First-principles data

DD-RSH-CAM + a hydrogenic model with r²SCAN's band mass gives interstitial lithium in MgZnSe2 in P-4m2 (an ordered alloy) (remark: a lower state may be missing; this method missed its lab check) a (+/0) defect level above the top of the valence band of 3.71 eV and a (+/0) defect level below the bottom of the conduction band of 0.04 eV.
r²SCAN predicts that the phosphorus–hydrogen complex (P_Si–H_i) in low quartz (SiO2) (net spin 1 μB at charge +1 and 0 μB at charge 0, in a metastable form at charge 0) (remark: it has rearranged away from the named sites; one charge is never the lowest (negative U); this method missed its lab check) has a (+/0) defect level above the top of the valence band of 1.96 eV and a (+/0) defect level below the bottom of the conduction band of 4.64 eV.
DD-RSH-CAM predicts that interstitial As in rhombohedral LaAlO3 in R-3c (remark: a lower state may be missing; the guest may have taken a host atom's site; not converged with the cell's size; r2SCAN misplaces the host's 4f levels; the host's gap may be too wide; this method missed its lab check) has a (-/3-) defect level above the top of the valence band of 5.06 eV and a (-/3-) defect level below the bottom of the conduction band of 1.36 eV.
r²SCAN predicts that Na on Al's site in alpha-Al2O3 in R-3c (net spin 1 μB at charge -1 and 0 μB at charge -2) (remark: less sure for a partly filled level; this method missed its lab check) has a (-/2-) defect level above the top of the valence band of 0.92 eV and a (-/2-) defect level below the bottom of the conduction band of 6.23 eV.
PBEsol on r²SCAN geometries predicts that an Ge atom dissolved interstitially in amorphous AlN (mean over cells' lowest sites) (remark: not checked against measurements; a learned potential made the glass; a charge between them is left out, as it didn't stay on the guest; inside a band) has a (4+/2+) defect level above the top of the valence band of -0.09 eV.
DD-r²SCAN predicts that the silver–gallium complex (Ag_Zn–Ga_Zn) in B4 ZnO (in its lowest form at each charge) (remark: not checked against measurements) has a (+/0) defect level above the top of the valence band of 1.16 eV, a pressure coefficient of ε(+1/0) − EV of 0 meV/GPa and a shift per unit pressure of the (+1/0) trap depth measured from the conduction band edge, EC − ET of 15 meV/GPa.
r²SCAN predicts that an extra Ni atom in densified amorphous SiO2 (mean over cells' lowest sites) (remark: not checked against measurements; the glass is a bond-switching model; charge or spin leaves the guest in some cells; an electronic state is unsure; inside a band) has a (3+/2+) defect level above the top of the valence band of -1.17 eV.
HSE06 + a hydrogenic model with r²SCAN's band mass predicts that interstitial gold in zinc-blende InSb (remark: an unsure finite-size correction; a lower state may be missing; spin-orbit coupling matters here, and is left out; less sure for a partly filled d or f shell; this method missed its lab check) has a (+/0) defect level above the top of the valence band of 0.36 eV and a (+/0) defect level below the bottom of the conduction band of 0.00 eV.
r²SCAN with HSE06 band edges predicts that interstitial magnesium in luzonite-type Ga3AlAs4 (an ordered alloy) (remark: a lower state may be missing; the guest may have taken a host atom's site) has a (2+/0) defect level above the top of the valence band of 1.14 eV and a (2+/0) defect level below the bottom of the conduction band of 0.54 eV.
DD-r²SCAN predicts that the beryllium–vacancy complex (Be_Al–Vac_N) in wurtzite AlN (in its lowest form at each charge) (remark: not checked against measurements) has a (2+/+) defect level above the top of the valence band of 1.97 eV, a pressure coefficient of ε(+2/+1) − EV of -26 meV/GPa and a shift per unit pressure of the (+2/+1) trap depth measured from the conduction band edge, EC − ET of 70 meV/GPa.
DD-r²SCAN predicts that the silicon–vacancy complex (Si_As–Vac_As) in zinc-blende GaAs (net spin 1 μB at charge +1 and 0 μB at charge 0) (remark: one charge is never the lowest (negative U)) has a (+/0) defect level above the top of the valence band of 0.15 eV and a (+/0) defect level below the bottom of the conduction band of 1.20 eV.
DD-r²SCAN predicts that an aluminum-on-boron substitution in h-BN (net spin 1 μB at charge -1 and 0 μB at charge -2) (remark: one charge is never the lowest (negative U)) has a (-/2-) defect level above the top of the valence band of 5.90 eV and a (-/2-) defect level below the bottom of the conduction band of 0.84 eV.
r²SCAN gives the aluminum–aluminum complex (Al_Si–Al_Si) in beta-Si3N4 in P63/m (in its lowest form at each charge) (remark: one charge would lose its carrier to a band; not checked against measurements) a (0/-) defect level above the top of the valence band of -0.33 eV, a pressure coefficient of ε(0/-1) − EV of 15 meV/GPa and a shift per unit pressure of the (0/-1) trap depth measured from the conduction band edge, EC − ET of 0 meV/GPa.
HSE06 gives the aluminum–gallium complex (Al_Si–Ga_Si) in diamond cubic Si (net spin 1 μB at charge -1 and 0 μB at charge -2) (remark: the pair isn't bound at some charges) a (-/2-) defect level above the top of the valence band of 0.96 eV and a (-/2-) defect level below the bottom of the conduction band of 0.18 eV.
r²SCAN with HSE06 band edges + a polaron self-interaction correction gives a bromine-on-nitrogen substitution in ScAl7N8 in Cm (an ordered alloy, on the 2a site with 4 Al neighbours at a mean 1.94 Å) (remark: the host's gap may be too narrow) a (2+/+) defect level above the top of the valence band of 4.54 eV and a (2+/+) defect level below the bottom of the conduction band of 0.80 eV.
DD-RSH-CAM predicts that Cd on Ba's site in tetragonal BaTiO3 in P4mm (remark: the perfect host is probably unstable at 0 K; the carriers may be the host's own; a charge may not be stable) has a (2+/0) defect level above the top of the valence band of 1.23 eV and a (2+/0) defect level below the bottom of the conduction band of 3.08 eV.
r²SCAN+rVV10 with spin–orbit coupling gives Zr-site Mn in free-standing 1T-ZrSe2 single layer (remark: such values missed their lab check) a (2+/0) defect level above the top of the valence band of -0.75 eV, a (2+/0) defect level below the bottom of the conduction band of 1.44 eV and a (+2/0) charge transition level relative to the vacuum level of -6.59 eV.
G0W0 from r²SCAN + r²SCAN relaxation energies predicts that a palladium-on-aluminum substitution in InAl3P4 in P-43m (an ordered alloy) (remark: less sure for a partly filled d or f shell; the host's gap may be too narrow; not converged with the cell's size; not checked against measurements) has a (+/0) defect level above the top of the valence band of 0.67 eV.
HSE06 predicts that Pd on B's site in zinc-blende BP in F-43m (remark: less sure for a partly filled d or f shell) has a (+/0) defect level above the top of the valence band of 0.73 eV, a (+/0) defect level below the bottom of the conduction band of 1.23 eV, a (0/-) defect level above the top of the valence band of 1.41 eV and a (0/-) defect level below the bottom of the conduction band of 0.55 eV.
HSE06 predicts that the vacancy–fluorine complex (Vac_In–F_i) in c-In2O3 (on the In site with 6 O neighbours at a mean 2.19 Å, net spin 1 μB at charge -1 and 0 μB at charge -2) (remark: one charge is never the lowest (negative U); the same atoms are lower as another defect; it has rearranged away from the named sites) has a (-/2-) defect level above the top of the valence band of 1.52 eV and a (-/2-) defect level below the bottom of the conduction band of 1.08 eV.
DD-r²SCAN gives the hafnium–strontium complex (Hf_La–Sr_La) in hexagonal La2O3 in P-3m1 (in its lowest form at each charge) (remark: not checked against measurements) a (-/2-) defect level above the top of the valence band of 5.56 eV.
DD-RSH-CAM predicts that interstitial nickel in MgAl2O4 spinel (remark: a lower state may be missing; less sure for a partly filled d or f shell; a charge may not be stable; the host's gap may be too wide; this method missed its lab check) has a (-/2-) defect level above the top of the valence band of 9.22 eV and a (-/2-) defect level below the bottom of the conduction band of 0.02 eV.
DD-r²SCAN gives the cadmium–zinc complex (Cd_Ga–Zn_Ga) in alpha-GaN (net spin 1 μB at charge -1 and 0 μB at charge -2, in a metastable form at charge -2) (remark: the pair isn't bound at some charges) a (-/2-) defect level above the top of the valence band of 1.53 eV and a (-/2-) defect level below the bottom of the conduction band of 2.16 eV.
DD-r²SCAN predicts that a scandium-on-yttrium substitution in bixbyite Y2O3 (in its lowest form at each charge) (remark: not checked against measurements) has a (0/-) defect level above the top of the valence band of 6.20 eV, a pressure coefficient of ε(0/-1) − EV of 21 meV/GPa and a shift per unit pressure of the (0/-1) trap depth measured from the conduction band edge, EC − ET of 8 meV/GPa.